At the r²SCAN level, Zn₃AsPO₈ (P1) shows a mean distance from As to its 4 nearest neighbours of 1.703 Å. At the r²SCAN level, K2Au4AsPSe8 (P222) shows a mean distance from As to its 4 nearest neighbours of 2.365 Å.